DFT results

| formula | symmetry | functional | mass density [g/cm3] | E_hull (compound itself excluded from the hull) [meV per atom] |
|---|---|---|---|---|
| AlVO4 | Cmm2 | r2SCAN+U | 4.18 | 50 |